First-principles data

## In$_2$CoMn (P4/mmm)
DFT (PBE) results
mean atomic volume: 16.6 Å3/atom

## LaSi$_2$NbO$_8$ (I$\bar{4}$m2)
MACE-MPA-0 (machine-learned potential) results
mean atomic volume: 12.3 Å3/atom